First-principles data

## trigonal Au₂GaS₄Sc (P3̄m1, No. 164)
DFT (PBE) results
K0: 65 GPa

## monoclinic ordered Ge₀.₂₅Si₀.₇₅ (P2/m, No. 10)
GFN1-xTB (tight binding) results
K0: 82 GPa